1. Cs2TeCl4Br2 (space group I4/mmm): PET-OMAD-S (machine-learned potential) minimum optical phonon frequency ω_min at the Γ point (imaginary modes negative) 27.15 cm-1
2. Mn3GeSn2 (space group P6/mmm), spin-restricted: PBEsol+SOC (remark: doubtful: it includes the strain energy of another functional's geometry) energy referenced to the solution from a ferromagnetic initial guess 234.5 meV per Mn atom